Simulation summary

Within rev-vdW-DF2//r2SCAN+rVV10, the reaction Hf(NMe2)4 → Hf(NMe2)3* + NMe2* (Hf(NMe2)4 = tetrakis(dimethylamido)hafnium) at a full inhibitor layer of 3-hexyne (bound by hexyne → C6H9* + ½ H2; 3.4 per nm²), less one molecule per cell, on bare W(110) (1.48 nm² cell) (remark: not checked against measurements) is found to have a TS energy relative to separated reactants of 0.68 eV, an activation barrier from the adsorbed state of 1.41 eV, a TS energy on the inhibited surface relative to that on the uninhibited surface, each at its best site of 3.68 eV and a ΔE, separated reactants → adsorbed products of 0.03 eV.
Within r2SCAN, an O atom (bonded to 2 Ga and 2 Zn at 1.87 to 2.06 Å) in a-InGaZnO4 (quenched sample no. 8, free of defects) (remark: such values missed their lab check; a learned potential made the glass; the sign means little, as η is near 1) is found to have a ¹⁷O quadrupole coupling constant (C_Q) of -2.60 MHz and a quadrupolar asymmetry of 0.98.
a supported Pd_3 cluster on a graphene sheet (prior to any reaction with the substrate) was studied in r2SCAN+rVV10 (remark: this method missed its lab check), where its energy of the heaped or upright form less the flat-lying form equals 0.24 eV.
A Sb substitutional on Se in ordered ZnSe0.25S0.75 in P-43m, no. 215 (alloy with ordered site occupancies) was studied in r2SCAN with HSE06 band edges (remark: a further charge may be stable; a charge may not be stable; this method missed its lab check), where its most positive thermodynamically stable charge state equals 5 e.
MoO2Cl2 adsorbed on a full inhibitor layer of acetic acid (bound by AcOH → C2H3O2* + H*; 3.2 per nm²), less one molecule per cell, on bare C54-TiSi2(001) (1.57 nm² cell) was studied in rev-vdW-DF2//r2SCAN+rVV10 (remark: not checked against measurements; its electronic state is in doubt; the slab has a lower form), where its ΔE_ads for the molecularly adsorbed state (negative = stable) equals -2.82 eV.
Within ωB97M-V/SMD//B3LYP-D4, the aqueous cleavage of the In-P bond of In(OH)2(H2O)-PH2 (a cluster model of InP) by HF (no further explicit waters, etchant at 1 mol/L, a path on which the metal first binds the new group) (remark: this method missed its lab check; includes the metal's uptake of water; the metal may hold too few waters) is found to have a Gibbs free energy of the product complex relative to the separated reactants at 25 °C of 3.6 kJ mol⁻¹.
An O atom (bonded to 2 In and 1 Ga; 3.44 Å from the defect) at interstitial H (charge -1; as a hydroxyl; nearest metals In at 2.6 Å, In at 2.7 Å, In at 2.9 Å, In at 2.9 Å and Ga at 3.2 Å) in amorphous 3:2:1 indium-gallium-zinc oxide was studied in HSE06 on r2SCAN geometries (remark: such values missed their lab check; a learned potential made the glass; it may ionize in a larger cell; metals trap two of the electrons, and in HSE06 such forms are almost never as stable as charge +1), where its ¹⁷O quadrupole coupling constant (C_Q) equals 4.99 MHz.
H at the Cu(111)/Ta-terminated rock-salt TaN(111) coincidence interface (area per solute 0.72 nm², supercell with 13:9 surface cells, rotation angle 13.9°, in-plane strains in TaN of -2.3% and -2.3%) was studied in PBEsol (remark: not checked against measurements; an idealized interface, with no sites tried inside the TaN; the partner has distorted), where its segregation energy at the most stable site, relative to an interstitial site in bulk Cu (negative = favorable segregation) equals -0.56 eV.